{"compound": "molybdenum (Mo)", "space_group": "Im-3m, #229", "system": "S-F pair (S on the Mo site, F displaced off-centre within a vacant Mo site), 108-site supercell, 5.00 Å apart, on lattice sites 4.46 Å apart, sharing no host neighbours, F beside 5 Mo", "method": "r2SCAN", "shortest S-Mo interatomic distance [Å]": 2.53, "displacement of S from the ideal lattice site [Å]": 0.33}